DFT results

r2SCAN+rVV10 gives the reaction O-H* + O-Al(acac)2* → (O)2Al(acac)* + Hacac (later ligand exchange; following O-H* + Al(acac)3 → O-Al(acac)2* + Hacac; the grafted Al is bonded to one O and two OH of the surface) on hydroxylated α-Al2O3(0001), with 15.3 bridging OH per nm² (1.37 nm² cell) a TS partial charge on the reacting Al atom (Hirshfeld partitioning) of 0.43 e, an E_HOMO (slab, vs. vacuum, after reaction, any gas product removed) of -5.00 eV, a lowest unoccupied orbital energy of the slab on the vacuum scale after the step, once any gaseous product has left of -2.06 eV and a Δμ_⊥ per cell after the step vs. the surface before it (positive outward, any gas product removed) of 0.23 e Å.